Computed values

- Cs2 Si1 Te4 Zn1 (I-42m): DFT (r2SCAN) harmonic mean of the directional hole effective masses 0.591 m_e
- Ga3AlN3P (P3m1): SCAN+rVV10 enthalpy of formation -0.53 eV/atom